* Ag3Gd2CsSe5 in #63, calculated at 300 K: r2SCAN+rVV10 cubic force at classical thermal amplitudes (% of harmonic) 23, four-phonon share of heat-carrying phonon scattering in per cent 12, tunnelling contribution as a percentage of thermal conductivity 16
* ScBiK2Te4 in #10, calculated at 300 K: r2SCAN+rVV10 cubic force at classical thermal amplitudes (% of harmonic) 23, four-phonon share of heat-carrying phonon scattering in per cent 10, tunnelling contribution as a percentage of thermal conductivity 7
* AuSiAs in #5, calculated at 600 K: DFT (r2SCAN) cubic force at classical thermal amplitudes (% of harmonic) 21, four-phonon share of heat-carrying phonon scattering in per cent 15, tunnelling contribution as a percentage of thermal conductivity 0.00
* Ta2Ca3O8 in #64, calculated at 300 K: DFT (r2SCAN) cubic force at classical thermal amplitudes (% of harmonic) 16, four-phonon share of heat-carrying phonon scattering in per cent 4, tunnelling contribution as a percentage of thermal conductivity 9
* Ta3Sn in Pm-3n, at 300 K: DFT (r2SCAN) cubic force at classical thermal amplitudes (% of harmonic) 13, four-phonon share of heat-carrying phonon scattering in per cent 12, tunnelling contribution as a percentage of thermal conductivity 4
* Nd3CuSiS7 in P63, at 300 K: DFT (r2SCAN) cubic force at classical thermal amplitudes (% of harmonic) 17, four-phonon share of heat-carrying phonon scattering in per cent 4, tunnelling contribution as a percentage of thermal conductivity 6
* FeBiSbO6 in #149, calculated at 300 K: r2SCAN+U cubic force at classical thermal amplitudes (% of harmonic) 16, four-phonon share of heat-carrying phonon scattering in per cent 4, tunnelling contribution as a percentage of thermal conductivity 4
* K3SbS4 in Cmc21, at 300 K: r2SCAN+rVV10 cubic force at classical thermal amplitudes (% of harmonic) 22, four-phonon share of heat-carrying phonon scattering in per cent 27, tunnelling contribution as a percentage of thermal conductivity 44
* In3Cu3O8 in #14, calculated at 600 K: DFT (r2SCAN) cubic force at classical thermal amplitudes (% of harmonic) 24, four-phonon share of heat-carrying phonon scattering in per cent 10, tunnelling contribution as a percentage of thermal conductivity 17
* PrBS3 in #33, calculated at 300 K: DFT (r2SCAN) cubic force at classical thermal amplitudes (% of harmonic) 16, four-phonon share of heat-carrying phonon scattering in per cent 8, tunnelling contribution as a percentage of thermal conductivity 12
* CdGa4As4Se in R3m, at 600 K: DFT (r2SCAN) cubic force at classical thermal amplitudes (% of harmonic) 24, four-phonon share of heat-carrying phonon scattering in per cent 23, tunnelling contribution as a percentage of thermal conductivity 4
* beta-CdP2 in #96, calculated at 600 K: DFT (r2SCAN) cubic force at classical thermal amplitudes (% of harmonic) 26, four-phonon share of heat-carrying phonon scattering in per cent 14, tunnelling contribution as a percentage of thermal conductivity 3
* MgSrGe in #62, calculated at 300 K: DFT (r2SCAN) cubic force at classical thermal amplitudes (% of harmonic) 18, four-phonon share of heat-carrying phonon scattering in per cent 7, tunnelling contribution as a percentage of thermal conductivity 5
* CuMgCr4Se8 in F-43m, at 300 K: DFT (r2SCAN) cubic force at classical thermal amplitudes (% of harmonic) 19, four-phonon share of heat-carrying phonon scattering in per cent 6, tunnelling contribution as a percentage of thermal conductivity 2
* V2FeAgO7 in #2, calculated at 300 K: r2SCAN+U cubic force at classical thermal amplitudes (% of harmonic) 16, four-phonon share of heat-carrying phonon scattering in per cent 26, tunnelling contribution as a percentage of thermal conductivity 37
* double perovskite TiNiLa2O6, calculated at 300 K: r2SCAN+U cubic force at classical thermal amplitudes (% of harmonic) 14, four-phonon share of heat-carrying phonon scattering in per cent 5, tunnelling contribution as a percentage of thermal conductivity 11